Crystal  Case  Functional  Remark  Result
clean Ti(0001)  O atom (in OH; bonded to H, and to 3 Ti of the surface) of reacted acetic acid (split into C2H3O (on Ti) and OH (on Ti)), θ = 0.84 nm⁻²  r2SCAN ΔSCF on r2SCAN+rVV10 geometries  not checked against measurements; other products may be lower  O 1s BE shift (adsorbate-free surface WF added, ref. O bound to H and C in AcOH gas) -2.75 eV; initial-state part of the O 1s shift (relative to O bonded to H and C in gaseous AcOH, after adding the adsorbate-free surface's work function) 0.87 eV; final-state (screening) part of the O 1s shift (relative to O bonded to H and C in gaseous AcOH, after adding the adsorbate-free surface's work function) -3.62 eV
non-crystalline Ga-Zn oxide of metal composition Ga:Zn = 1:2  O atom (bonded to 1 Ga and 3 Zn; 2.53 Å from the defect) at interstitial H (charge -1; as H on metal; nearest metals Zn at 1.7 Å, Ga at 1.7 Å, Zn at 2.7 Å, Zn at 3.0 Å and Zn at 3.1 Å)  r2SCAN meta-GGA  not checked against measurements; a learned potential made the glass; usually not the lowest form at this charge; without the cell's charged background, about 0.2 eV higher per unit of positive charge; with the core hole its sign may differ  initial-state ΔBE(O 1s) vs. the O mean in the defect-free film -0.01 eV; O 1s BE shift (initial state only, same atom, defective minus pristine) 0.33 eV
(100) TiO<sub>2</sub>/GeO<sub>2</sub> SL (anatase)  alternating layers 2 and 2 cation planes thick, mechanically free  r2SCAN+rVV10  not checked against measurements  energy relative to 0.5 anatase TiO2 + 0.5 rutile GeO2 186.5 meV per formula unit
gaseous Sc(OH)3  name: trihydroxoscandium  binary-encounter-Bethe (BEB) theory on G0W0 levels//ωB97X-D3(BJ)  not checked against measurements  total ionization cross section at an incident electron energy of 100 eV 10.2 Å²; total ionization cross section at an incident electron energy of 200 eV 8.61 Å²; total ionization cross section at an incident electron energy of 500 eV 5.33 Å²; total ionization cross section at an incident electron energy of 1000 eV 3.30 Å²
amorphous In-Ga oxide (In:Ga = 3:1)  O atom (bonded to 3 In and 1 Ga; 3.61 Å from the defect) at an O vacancy (charge 0; the missing O was bonded to 3 In and 1 Ga; nearest metals In at 1.7 Å, In at 2.0 Å, Ga at 2.4 Å, In at 2.7 Å and In at 3.6 Å)  HSE06 on r2SCAN geometries  such values missed their lab check; a learned potential made the glass  C_Q (e²qQ/h) of ¹⁷O -2.98 MHz
polar orthorhombic (Pca21) Hf0.5Zr0.5O2  (101) film at +1% biaxial strain, one quasi-random Hf16Zr16O64 cell, uniform polarization reversal with oxygen crossing the cation planes, through Pbcm  r2SCAN+rVV10  this method missed its lab check; real films switch at far lower fields  E<sub>c</sub>,int from the path's maximum slope, forward direction 16.8 MV/cm; backward intrinsic coercive field (maximum-slope estimate from the switching path) 16.8 MV/cm
low-density a-InGaZnO<sub>4</sub> model with ρ = 5.24 g·cm⁻³  O atom (bonded to 3 In; 3.52 Å from the defect) at an O vacancy with one H 4.2 Å away (charge -1; as H on metal; the missing O was bonded to 2 In and 1 Zn; the metals nearest to the vacant site are In at 1.6 Å, In at 1.8 Å, Zn at 2.2 Å, Zn at 2.6 Å and In at 3.4 Å)  r2SCAN meta-GGA  not checked against measurements; a learned potential made the glass; metals trap two of the electrons, and in HSE06 such forms are almost never as stable as charge +1; without the cell's charged background, about 0.2 eV higher per unit of positive charge; with the core hole its sign may differ  initial-state ΔBE(O 1s) vs. the O mean in the defect-free film -0.12 eV; O 1s BE shift (initial state only, same atom, defective minus pristine) 0.20 eV
reactant complex (RC) of the silylation IrCl3(g) + SiH2Cl2(g) → Ir(SiHCl2)Cl2(g) + HCl(g)  triplet multiplicity  ωB97X-D3(BJ)  -  H–Cl distance (bond formed in the reaction) 2.62 angstrom; H-Cl MBO (bond formed on reaction) 0.00